triclinic InPO2S2 (P1, No. 1) | WC | hole conductivity effective mass (directional harmonic mean): 1.128 mₑ
tetragonal Lu2Hf2O5Se2 (I4/mmm, No. 139) | DFT (r2SCAN) | hole conductivity effective mass (directional harmonic mean): 0.532 mₑ